{"compound": "an O vacancy near the interface of SiO2 on Si(111)", "system": "2.5 Å into the amorphous SiO2 from interface 2, at a site bonded to 2 Si", "method": "HSE06 hybrid DFT", "remark": "one site in one model; one charge is only metastable; this method missed its lab check", "transition level above valence band of Si (+2/0) [eV]": -0.87, "transition level below conduction band of Si (+2/0) [eV]": 2.00, "transition level above valence band of amorphous SiO2 (+2/0) [eV]": 2.74, "transition level below conduction band of amorphous SiO2 (+2/0) [eV]": 4.73}